Computed values

With r2SCAN-D4//ωB97X-D3(BJ), we obtain for the gas-phase ion-pair formation e⁻ + SnMe(SiH3) → Sn(SiH3)⁺ + CH3⁻ + e⁻ (remark: not checked against measurements) a minimum energy thermochemically required for the reaction at 0 K of 9.48 eV.
Calculations on the gas-phase dissociative ionization e⁻ + GaH2Ph → GaH2⁺ + Ph + 2 e⁻ with B2GP-PLYP-D3(BJ)//ωB97X-D3(BJ) (remark: not checked against measurements) yield a minimum energy thermochemically required for the reaction at 0 K of 10.76 eV.
With ωB97M-V//ωB97X-D3(BJ), we obtain for the electron-impact fragmentation of HfO(OH)2 gas into the positive ion HfO(OH)⁺ and the negative ion OH⁻ (remark: not checked against measurements) a minimum energy thermochemically required for the reaction at 0 K of 10.74 eV.
With ωB97M-V//ωB97X-D3(BJ), we obtain for the MoO2F⁺ + Cl + 2e⁻ channel in electron ionization of gaseous MoO2FCl (remark: not checked against measurements) a minimum energy thermochemically required for the reaction at 0 K of 13.80 eV.
With r2SCAN-D4//ωB97X-D3(BJ), we obtain for the gas-phase dissociative ionization e⁻ + TiF4(SMe2) → TiF3(SMe2)⁺ + F + 2 e⁻ (remark: not checked against measurements) a minimum energy thermochemically required for the reaction at 0 K of 12.37 eV.
Calculations on dissociative attachment (e + BiI → Bi + I⁻, gas phase) with CCSD(T)//ωB97X-D3(BJ) (remark: not checked against measurements) yield a minimum energy thermochemically required for the reaction at 0 K of -1.01 eV.
With B2GP-PLYP-D3(BJ)//ωB97X-D3(BJ), we obtain for the gas-phase ion-pair formation e⁻ + RuF(CO)3 → RuF(CO)2⁻ + CO⁺ + e⁻ (remark: not checked against measurements) a minimum energy thermochemically required for the reaction at 0 K of 12.13 eV.
With r2SCAN-D4//ωB97X-D3(BJ), we obtain for the gas-phase dissociative ionization e⁻ + GeMe2Cl → GeMe2 + Cl⁺ + 2 e⁻ (remark: not checked against measurements; a structure keeps a stray imaginary mode) a minimum energy thermochemically required for the reaction at 0 K of 16.39 eV.
Calculations on the gas-phase ion-pair formation e⁻ + n-C4H10 → nBu⁺ (rearranged) + H⁻ + e⁻ (parent molecule: butane) with ωB97M-V//ωB97X-D3(BJ) (remark: not checked against measurements) yield a minimum energy thermochemically required for the reaction at 0 K of 10.46 eV.
With r2SCAN-D4//ωB97X-D3(BJ), we obtain for the dipolar dissociation (DD) channel e⁻ + SnH2Cl2 → Cl⁻ + [SnH2Cl]⁺ + e⁻ (gas phase) (remark: not checked against measurements) a minimum energy thermochemically required for the reaction at 0 K of 8.21 eV.
Calculations on H atom elimination from MoHF3 upon gas-phase electron capture to leave the MoF3⁻ anion with ωB97M-V//ωB97X-D3(BJ) (remark: not checked against measurements; a ground state's spin is unsure) yield a minimum energy thermochemically required for the reaction at 0 K of 1.24 eV.
Calculations on the gas-phase dissociative ionization e⁻ + BH(NMe3) → B(NMe3)⁺ + H + 2 e⁻ with CCSD(T)//ωB97X-D3(BJ) (remark: not checked against measurements; a ground state's spin is unsure) yield a minimum energy thermochemically required for the reaction at 0 K of 8.75 eV.
Calculations on the gas-phase dissociative electron attachment e⁻ + WFCl2 → WCl2 + F⁻ with PBE0-D3(BJ)//ωB97X-D3(BJ) (remark: not checked against measurements; a ground state's spin is unsure) yield a minimum energy thermochemically required for the reaction at 0 K of 2.40 eV.
Calculations on dissociative electron attachment to gas-phase Au(C2H4) giving Au⁻ + C2H4 with PBE0-D3(BJ)//ωB97X-D3(BJ) (remark: not checked against measurements) yield a minimum energy thermochemically required for the reaction at 0 K of -1.49 eV.
Calculations on electron-impact ion-pair formation of Te⁺ and I⁻ from gas-phase TeI with r2SCAN-D4//ωB97X-D3(BJ) (remark: not checked against measurements) yield a minimum energy thermochemically required for the reaction at 0 K of 7.92 eV.
With ωB97M-V//ωB97X-D3(BJ), we obtain for the gas-phase dissociative ionization e⁻ + FeH(CO) → Fe(CO) + H⁺ + 2 e⁻ (remark: not checked against measurements; a ground state's spin is unsure) a minimum energy thermochemically required for the reaction at 0 K of 16.73 eV.
Calculations on the gas-phase dissociative ionization e⁻ + AlCl2(OCH2CF3) → AlCl(OCH2CF3) + Cl⁺ + 2 e⁻ with B2GP-PLYP-D3(BJ)//ωB97X-D3(BJ) (remark: not checked against measurements) yield a minimum energy thermochemically required for the reaction at 0 K of 17.91 eV.
With ωB97M-V//ωB97X-D3(BJ), we obtain for dissociative electron capture by gaseous CrO(OH) to give Cr(OH) + O⁻ (remark: not checked against measurements; unsure, as CCSD(T) disagrees) a minimum energy thermochemically required for the reaction at 0 K of 3.62 eV.
With PBE0-D3(BJ)//ωB97X-D3(BJ), we obtain for dissociative electron capture by gaseous BBr3(CO) to give BBr2(CO) + Br⁻ (remark: not checked against measurements) a minimum energy thermochemically required for the reaction at 0 K of -0.63 eV.
Calculations on dissociative electron capture by gaseous GeF3I to give GeF3 + I⁻ with PBE0-D3(BJ)//ωB97X-D3(BJ) (remark: not checked against measurements) yield a minimum energy thermochemically required for the reaction at 0 K of -0.24 eV.
Calculations on the gas-phase dissociative electron attachment e⁻ + InMe2(GeH3) → InMe(GeH3) + CH3⁻ with PBE0-D3(BJ)//ωB97X-D3(BJ) (remark: not checked against measurements) yield a minimum energy thermochemically required for the reaction at 0 K of 2.63 eV.
Calculations on the appearance of F⁺ from gaseous AsOF under electron impact (co-products: AsO + 2 e⁻) with CCSD(T)//ωB97X-D3(BJ) (remark: not checked against measurements) yield a minimum energy thermochemically required for the reaction at 0 K of 22.17 eV.
With CCSD(T)//ωB97X-D3(BJ), we obtain for the gas-phase ion-pair formation e⁻ + Ta(NMe2) → Ta⁺ + NMe2⁻ + e⁻ (remark: not checked against measurements; an atom's spin-orbit lowering may be too small) a minimum energy thermochemically required for the reaction at 0 K of 10.69 eV.
Calculations on the gas-phase reaction e + BiO → Bi⁺ + O + 2e with B2GP-PLYP-D3(BJ)//ωB97X-D3(BJ) (remark: not checked against measurements; an atom's spin-orbit lowering may be too small) yield a minimum energy thermochemically required for the reaction at 0 K of 11.00 eV.
With ωB97M-V//ωB97X-D3(BJ), we obtain for the gas-phase dissociative electron attachment e⁻ + SiMeCl2 → SiMeCl⁻ + Cl (remark: not checked against measurements) a minimum energy thermochemically required for the reaction at 0 K of 2.53 eV.
Calculations on the gas-phase dissociative electron attachment e⁻ + AsOCl3 → AsOCl2 + Cl⁻ with B2GP-PLYP-D3(BJ)//ωB97X-D3(BJ) (remark: not checked against measurements) yield a minimum energy thermochemically required for the reaction at 0 K of -0.56 eV.
With ωB97M-V//ωB97X-D3(BJ), we obtain for dissociative electron capture by gaseous FeCl2 to give FeCl + Cl⁻ (remark: not checked against measurements; a ground state's spin is unsure) a minimum energy thermochemically required for the reaction at 0 K of 1.22 eV.
With ωB97M-V//ωB97X-D3(BJ), we obtain for the gas-phase dissociative electron attachment e⁻ + CH3CHFCH3 → CH3CHFCH2⁻ (as loosely held pieces) + H (parent molecule: 2-fluoropropane) (remark: not checked against measurements) a minimum energy thermochemically required for the reaction at 0 K of 2.60 eV.
Calculations on the gas-phase reaction e + IrO → Ir⁺ + O + 2e with PBE0-D3(BJ)//ωB97X-D3(BJ) (remark: not checked against measurements; a ground state's spin is unsure) yield a minimum energy thermochemically required for the reaction at 0 K of 13.43 eV.
With PBE0-D3(BJ)//ωB97X-D3(BJ), we obtain for the gas-phase dissociative electron attachment e⁻ + SiF3(NHMe) → SiF3⁻ + NHMe (remark: not checked against measurements) a minimum energy thermochemically required for the reaction at 0 K of 2.30 eV.
Calculations on the gas-phase ion-pair formation e⁻ + B(OMe) → B⁺ + OCH3⁻ + e⁻ with ωB97M-V//ωB97X-D3(BJ) (remark: not checked against measurements) yield a minimum energy thermochemically required for the reaction at 0 K of 13.09 eV.
Calculations on the gas-phase dissociative electron attachment e⁻ + Co(O)H2 → Co(O)H + H⁻ with r2SCAN-D4//ωB97X-D3(BJ) (remark: not checked against measurements; the double hybrid and the other functionals disagree; a species has a lower, rearranged form; the neutral has a lower form) yield a minimum energy thermochemically required for the reaction at 0 K of 1.16 eV.